DFT results

Formula & System & Theory & Remark & Minimum bond distance r$_{min}$(Ag–Ag) [Å] & Maximum bond distance r$_{max}$(Ag–Ag) [Å] & Silver–titanium bond distance to the adsorbate [Å] \\
\hline
pristine Ag(111) & surface Ag atom (bonded to 9 Ag, and to Ti of the adsorbate; 0.1 Å below the adsorbate-free surface's top heavy atom) beside the adsorbed product of the step TiCl4 → TiCl3* + Cl*, surface concentration Γ = 0.87 nm⁻² & r2SCAN+rVV10 & the product may have lower forms & 2.83 & 2.92 & 2.70 \\